Calculated properties

At the rev-vdW-DF2 level, the band of the N-H stretch of hydrogen-bonded NH2 bonded to Hf and Si (the higher in wavenumber of 2 such; one mode per cell) at the reacting site before the step N-HfCl2(NH2)* + NH3 → N-HfCl(NH2)2* + HCl (earlier: HfCl4 binds at N-H and loses Cl as HCl, then NH3 replaces the grafted group's Cl with NH2, releasing HCl) on β-Si$_{3}$N$_{4}$(0001) covered with NH$_{2}$ (6.0 nm⁻²) and NH (6.0 nm⁻²) (computational cell 1.5 nm² in area) shows an average length of the stretching bonds of 1.033 Å. According to HSE06 on r2SCAN geometries, an In atom (bonded to 5 O; 3.31 Å from the defect) at an O vacancy (charge +2; the missing O was bonded to 2 In and 2 Zn; nearest metals Zn at 2.1 Å, In at 2.2 Å, In at 2.3 Å, Zn at 2.4 Å and Zn at 3.2 Å) in a-In–Ga–Zn–O with cation ratio In:Ga:Zn = 5:1:6 (remark: such values missed their lab check, which had only other elements; a learned potential made the glass) has a ¹¹⁵In quadrupolar coupling constant C_Q of -104 MHz. According to r2SCAN on HSE06 geometries, the S–vacancy complex (S$_\text{C}$–V$_\text{Si}$) in 4H-silicon carbide (4H polytype, charge +1, spin 3/2, on the hexagonal site of Si and the quasi-cubic site of C, about Cs symmetry, nucleus: Si with 4 C at 1.84 to 1.89 Å, 1.84 Å from the atom with the most spin, mean of 4 alike) (remark: a state with opposed spins is lower; the ground state is unsure) has a site spin magnetisation (Voronoi-cell integration) of 0.006 electrons. According to HSE06, the Ca–vacancy complex (Ca$_\text{Hf}$–V$_\text{O}$) in monoclinic hafnium oxide [P2$_{1}$/c] (charge +1, spin 1/2, on the O site with 3 Hf at a mean 2.08 Å, about C1 symmetry, nucleus: Hf with 7 O at 2.04 to 2.23 Å, 2.23 Å from the atom with the most spin) (remark: this charge is never the stable one) has a site spin magnetisation (Voronoi-cell integration) of -0.013 electrons, a l = 0 projected spin population in the atom's PAW sphere of -0.001 electrons, a p contribution to the site's PAW-sphere spin magnetisation of -0.001 electrons and a N$_{d}$↑ − N$_{d}$↓ in the atom's PAW sphere of -0.012 electrons. At the r²SCAN level, an additional atom of aluminum in orthorhombic Cu-Al compound Cu$_{3}$Al [Pmmn] (on the Cu sublattice, displacing the host Cu, axes chosen with a < b) (remark: a host atom left its site as it relaxed; may depend on the cell's size; another form has nearly the same energy) shows a defect relaxation volume (192-site supercell) of 26.2 Å3, a shortest defect–Cu distance of 2.53 Å and a Q$_{Bader}$(Al), defect atom of 1.44 e. At the rev-vdW-DF2 level, an ordered monolayer of the alkyne C20H38 (Si-H* + R-C≡CH → Si-CH=CHR*, R = octadecyl) on Si(110) with a full monolayer of atomic H in atop positions (remark: not checked against measurements; a small difference, which magnifies errors) shows a differential reaction energy per molecule from 3.19 to 4.79 molecules/nm² (negative = favorable) of -3.3 eV. At the ωB97M-V//ωB97X-D3(BJ) level, the protonolysis reaction HfF$_{4}$(g) + PH$_{3}$(g) → Hf(PH$_{2}$)F$_{3}$(g) + HF(g) shows an Eckart tunneling coefficient of the highest-lying transition state at 100 °C of 1, an Eckart tunneling coefficient of the highest-lying transition state at 200 °C of 1, an Eckart tunneling coefficient of the highest-lying transition state at 300 °C of 1 and an Eckart tunneling coefficient of the highest-lying transition state at 400 °C of 1. According to RPBE//rev-vdW-DF2, the reaction SiHCl$_{3}$* → SiHCl$_{2}$* + Cl* on Si-terminated CoSi$_{2}$(111) precovered with 3.6 CO per nm² (slab area 1.12 × 10⁻¹⁴ cm² per cell) (remark: the reactant is unbound in this method, so this means little) has an E$_{TS}$ − E$_{IS}$, with the adsorbed reactant as initial state of 1.48 eV. At the PBEsol on r2SCAN+rVV10 geometries level, a rutile TiO$_{2}$ supercell (16 formula units) with 1 P substituting for Ti and 1 N for O (lowest-energy config. found, stress = 0, SG Cm, ideal rutile axes, a ≤ b) (remark: not checked against measurements; the rutile cell is partly reconstructed; the rutile cell can't hold a distortion that may lower it) shows a ⟨Z*$_{aa}$⟩ of Ti of 5.63 e, a site-averaged b-axis Born effective charge of titanium of 5.77 e, a mean Born effective charge Z*$_{cc}$ of Ti of 7.07 e, a ⟨Z*$_{aa}$⟩ of P of 5.34 e, a site-averaged b-axis Born effective charge of phosphorus of 2.95 e and a mean Born effective charge Z*$_{cc}$ of P of 4.11 e. At the r2SCAN on r2SCAN+rVV10 geometries level, an F atom (bonded to Al of the surface; one of 2 alike) of reacted XeF2 (split into Xe (with no bond to the surface) and 2 × F (on Al)) on bare Al(111) slab (0.91 nm⁻² coverage) (remark: other products may be lower) shows a ground-state q$_{Bader}$(F) of -0.89 e, a Bader charge on core-ionised F, counting the hole's positive charge of -0.08 e and an increase in the adsorbate's Bader electron population with the core hole (an overestimate of the charge transfer) of 0.22. According to PBEsol ΔSCF on r2SCAN geometries, the Al–vacancy complex (Al$_\text{Ti}$–V$_\text{O}$) in tetragonal strontium titanate (charge +1, on the O site with 2 Ti at 1.96 Å and 4 Sr at 2.76 Å, atom: Ti with 5 O at 1.78 to 1.93 Å, 2.1 Å from the defect) (remark: such values missed their lab check, which had only other elements) has a Ti 2p core-electron binding energy shift (ΔCEBE) relative to the pristine lattice of -0.28 eV. At the optB86b-vdW on r2SCAN geometries level, Re on Ti's site in TiSi2 [Fddd] (rich limits set by the pure elements or spontaneous vacancies, ignoring other compounds) (remark: not checked against measurements) shows a Re impurity formation energy in the Ti-rich limit, referenced to bulk Re of 0.55 eV and a Re impurity formation energy in the Si-rich limit, referenced to bulk Re of -1.11 eV. According to transition-state theory with Eckart tunneling on PBE0-D3(BJ)//ωB97X-D3(BJ), the protonolysis reaction TiI4(g) + CH3SH(g) → Ti(CH3S)I3(g) + HI(g) (remark: the same calculation in ωB97M-V missed its lab check on rates) has a log10 k$_{HPL}$ at 100 °C (k in cm³/molecule/s) of -21.8, a log10 k$_{HPL}$ at 200 °C (k in cm³/molecule/s) of -20.1, a log10 k$_{HPL}$ at 300 °C (k in cm³/molecule/s) of -18.9 and a log10 k$_{HPL}$ at 400 °C (k in cm³/molecule/s) of -18.1. At the r²SCAN level, an O atom (bonded to 2 In and 1 Ga; 3.10 Å from the defect) at an O vacancy holding one H (charge -1; as H on metal; the missing O was bonded to 3 In and 1 Zn; nearest metals Zn at 2.1 Å, In at 2.3 Å, In at 2.5 Å, In at 2.5 Å and In at 2.8 Å) in amorphous InGaZnO$_{4}$ with a low mass density of 5.53 g cm⁻³ (remark: such values missed their lab check; a learned potential made the glass; it may ionize in a larger cell; metals trap two of the electrons, and in HSE06 such forms are almost never as stable as charge +1) shows a ¹⁷O quadrupolar coupling constant C_Q of 5.30 MHz and an EFG asymmetry parameter η of 0.18. At the r²SCAN level, an In atom (bonded to 6 O; 3.39 Å from the defect) at interstitial H (charge +1; as a hydroxyl; nearest metals Ga at 2.3 Å, Zn at 2.3 Å, Ga at 2.4 Å, Ga at 2.5 Å and In at 2.8 Å) in a-In–Ga–Zn–O with cation ratio In:Ga:Zn = 1:4:1 (remark: not checked against measurements; a learned potential made the glass; without the cell's charged background, about 0.2 eV higher per unit of positive charge; with the core hole its sign may differ) shows an initial-state In 1s binding energy relative to the average for indium in the defect-free film of 0.18 eV and a defect-induced initial-state shift in the In 1s binding energy of the same atom of 0.22 eV. According to HISS, the C–F complex (C$_\text{O}$–F$_\text{O}$) in alpha-quartz silica (total spin moment of 0 μB in the +3 charge state and 1 μB in the +2 charge state) (remark: one charge is never the lowest (negative U); the pair isn't bound at some charges; an unsure charge correction; such barriers missed their lab check, and real ones can be far lower) has a classical h⁺ capture barrier (CCD curve crossing, q$_{initial}$ = +2) of 0.00 eV and a Marcus hole-capture barrier, q = +2 of 0.00 eV. At the r²SCAN level, an unsupported 1.3-nm-thick nanosheet with (110) faces, made of cubic scandium trialuminide [Pm$\bar{3}$m] (9 atomic planes, Al termination on each side, ordered F adsorption on the top surface at 4.2 atoms nm⁻², [001] transport at 300 K) (remark: not checked against measurements) shows a ballistic electrical conductance per unit width with a rigid -0.2 eV shift of the Fermi level of 9.54 G₀/nm, a ballistic electrical conductance per unit width with a rigid -0.1 eV shift of the Fermi level of 10.1 G₀/nm, a ballistic electrical conductance per unit width with a rigid +0.1 eV shift of the Fermi level of 8.70 G₀/nm and a ballistic electrical conductance per unit width with a rigid +0.2 eV shift of the Fermi level of 8.22 G₀/nm. At the r²SCAN level, an O atom (bonded to 1 In, 1 Ga and 1 Zn; 2.74 Å from the defect) at an O vacancy holding two H (charge +2; as one H on metal and a hydroxyl; the missing O was bonded to 1 Ga and 3 Zn; nearest metals Ga at 1.6 Å, Zn at 2.1 Å, Zn at 2.1 Å, Zn at 2.6 Å and In at 3.4 Å) in a-In–Ga–Zn–O with cation ratio In:Ga:Zn = 1:3:6 (remark: such values missed their lab check; a learned potential made the glass) shows a ¹⁷O quadrupolar coupling constant C_Q of 5.07 MHz and an EFG asymmetry parameter η of 0.37. According to RPBE-D3//r2SCAN+rVV10, H2O2 adsorbed on hydroxylated wurtzite ZnO(0001), with 5.6 bridging OH per nm² (coverage 0.92 per nm², reacted: split into O2H (on Zn) and H (on O), 1 O-H bond opened) (remark: not checked against measurements; the slab has an unscreened polarization field; other products may be lower) has a reactive adsorption energy from the gas (negative if exothermic) of -1.74 eV. At the harmonic transition-state theory on optB88-vdW//rev-vdW-DF2 level, the elementary step SiH$_{3}$Cl* → SiH$_{3}$* + Cl* on the Cl-precovered (9.1 per nm²) Si-terminated NbSi$_{2}$(10$\bar{1}$2) surface (slab area 1.53 × 10⁻¹⁴ cm² per cell) (remark: the same calculation in rev-vdW-DF2 missed its lab check on clean surfaces' barriers; the surface itself rearranges; the layer rearranges into a lower form than its reference; an adsorbed state may be short-lived; the layer has a lower arrangement that the search missed; the barrier may be too high, as the path starts above the reactants' lowest state; counts from the reactant's rearranged layer; the top may be too high, as its layer is in a higher form than the reactant's; the search may have missed a lower arrangement of the layer; may include a further rebuilding of the surface) shows a log10 of the forward rate constant in s⁻¹ at 200 °C of -15.7, a log10 of the forward rate constant in s⁻¹ at 300 °C of -11.1 and a log10 of the forward rate constant in s⁻¹ at 400 °C of -7.8. At the r2SCAN-D4//ωB97X-D3(BJ) level, the reactant complex of the gas-phase abstraction Rh(EtCp)(cod) + H → Rh(cyclo[C(CH2CH2)CHCHCHCH])(cod) + H2 (doublet; cod: 1,5-cyclooctadiene) (remark: not checked against measurements) shows a H − H(separated reactants) at 298 K of -78.7 kJ mol⁻¹. According to r2SCAN on r2SCAN+rVV10 geometries, an F atom (in F5Mo; bonded to Mo, and to Sn of the surface) of reacted MoF6 (split into F5Mo (on O and Sn) and F (on Sn)) on bare rutile SnO2(110) (coverage 0.78 per nm²) (remark: other products may be lower) has a ground-state q$_{Bader}$(F) of -0.71 e. According to ωB97M-V/SMD//B3LYP-D4 with 12 explicit outer waters and a learned potential's vibrations, the aqueous conversion of [MoOF(OH)3(H2O)]⁻ (octahedral, doublet) to [MoOF(OH)3]⁻ (trigonal bipyramidal, doublet) (balanced by liquid water) (remark: not checked against measurements; unsure by about 10 kJ/mol) has a ΔG° at 25 °C of 9.0 kJ mol⁻¹. According to ωB97M-V/SMD//B3LYP-D4, SiF$_{3}$–AsH$_{2}$ in an aqueous environment (before reaction begins at the bond denoted by the dash) has a Wiberg bond order between the central Si and the leaving As of 1.01, an IAO net charge q(Si) of the central atom of 1.74 e, an IAO charge on the leaving As of -0.01 e, a highest occupied MO energy of -10.052 eV and a LUMO energy (may be a diffuse state) of 0.821 eV. At the HSE06 level, the Mg–vacancy complex (Mg$_\text{C}$–V$_\text{C}$) in cubic diamond (carbon) (charge -1, spin 3/2, about C2h symmetry, nucleus: C with 4 C at 1.50 to 1.55 Å, 1.5 Å from the atom with the most spin, mean of 4 alike) (remark: the ground state is unsure) shows a principal ¹³C hyperfine coupling constant of smallest magnitude of -3.25 MHz, a ¹³C hyperfine principal value A$_{2}$ (intermediate in magnitude) of -4.79 MHz, a ¹³C hyperfine tensor eigenvalue with the largest absolute value of -5.37 MHz and a core spin-polarisation contribution to the ¹³C Fermi contact term of 0.05 MHz. According to r²SCAN, C on Si's site with added H near the interface of nitrided SiO2 on the polar faces of 4H-SiC (0.7 Å inside 4H-SiC at interface 1 with nitrided SiO$_{2}$ (Si face, (0001))) (remark: one site in one model; the passivant doesn't stay bonded at the defect; not checked against measurements) has a reaction energy of defect passivation against molecular H$_{2}$, with the Fermi level half the band gap above the 4H-SiC valence band edge (positive if endothermic, negative if exothermic) of -0.78 eV. At the harmonic transition-state theory on optB88-vdW//rev-vdW-DF2 level, the reaction RhCl(CO)2* → RhCl(CO)* + CO* on Al/Rh-terminated RhAl(110) precovered with 15.8 Al per nm² (1.01 nm² cell) (remark: the same calculation in rev-vdW-DF2 missed its lab check on clean surfaces' barriers; the barrier may be far too high, as the path may not begin at the reactant's lowest pose; the saddle has no imaginary mode on a rigid slab; the surface itself rearranges; may be too fast, as any rise to the separated fragments isn't counted) shows a log₁₀ of the surface reaction probability per collision from the gas phase at 300 °C of 0.0. According to r²SCAN, cubic vanadium nitride [Fm$\bar{3}$m] (under [111] uniaxial tensile stress) (remark: in r2SCAN the structure is unstable, or nearly so, even before it's strained) has an ε$_{trans}$ along [1$\bar{1}$0] at ε$_{axial}$ = +30% of -7.4 %, an ε$_{trans}$ along [1$\bar{1}$0] at ε$_{axial}$ = +32.5% of -7.8 %, an ε$_{trans}$ along [1$\bar{1}$0] at ε$_{axial}$ = +35% of -8.0 %, an ε$_{trans}$ along [1$\bar{1}$0] at ε$_{axial}$ = +37.5% of -8.2 %, an ε$_{trans}$ along [1$\bar{1}$0] at ε$_{axial}$ = +40% of -8.4 % and an ε$_{trans}$ along [1$\bar{1}$0] at ε$_{axial}$ = +42.5% of -8.6 %. At the r²SCAN level, substitutional Cu on the Ru site at the Σ7(321)[$\bar{1}$11] symmetric tilt grain boundary in CsCl-type RuAl (areal solute density 3.0 atoms/nm²) shows a closest Cu-Al approach of 2.43 Å, a closest Cu-Ru approach of 2.72 Å, a Bader charge on the copper solute of -1.23 e and an extra boundary-normal displacement of the grains compared with the clean boundary (positive = expansion) of -0.08 Å. According to RPBE, the TaSi$_{2}$(0001) (C40) / TiN(111) (B1, N-terminated, 7 atomic planes) / TaSi$_{2}$(0001) (C40) stack (written from the bottom layer up, lattice-matched with 3:7:3 surface cells, strains up to 3%, close-packed rows misoriented by 17° at the lower interface and 17° at the upper) (remark: the same calculation in r2SCAN missed its lab check; an idealized interface) has a W$_{ad}$ at the lower TaSi$_{2}$/TiN interface of 2.14 J/m2. According to ωB97M-V/SMD//B3LYP-D4, the aqueous cleavage of the Si-N bond of Si(NHSiH3)(NH2)2-NH2 (a cluster model of silicon nitride) by water (helped by NH3) (3 further explicit waters, etchant at 1 mol/L, associative path) (remark: this method missed its lab check) has a ΔG of the reactant complex vs. separated reactants (25 °C) of 16.7 kJ mol⁻¹, a ΔG at 25 °C from the separated reactants to the first transition state (Si–O bond formation with hydrogen transfer) of 68.9 kJ mol⁻¹, a ΔG(INT1, adduct) at 25 °C relative to separated reactants of 68.2 kJ mol⁻¹, a G(TS2) − G(separated reactants) for H transfer at 25 °C of 68.4 kJ mol⁻¹, a Gibbs free energy of the second intermediate (adduct) relative to the separated reactants at 25 °C of 8.0 kJ mol⁻¹ and a Gibbs energy of the third reaction intermediate (adduct) minus the summed Gibbs energies of the individual reactants at 25 °C of 3.3 kJ mol⁻¹. According to PBEsol, vacancy-mediated Y diffusion on the Sc sublattice in cubic scandium oxide (path: the lowest for long-range travel along one line, charge -3) (remark: not checked against measurements) has a diffusion barrier of 2.58 eV.